Calculated properties

Q: What does r2SCAN meta-GGA give for off-center F on the Si site in zirconium silicide (ZrSi2) in Cmcm (4c Si position, closest atom Si at 2.60 Å) (remark: not checked against measurements)?
A: The E_f − E_f,min for F sites, Zr-rich limit bounded by zero native defect formation energy is 0.05 eV and the formation energy relative to the most stable F site, at the midpoint of the chemical potential range is 0.05 eV.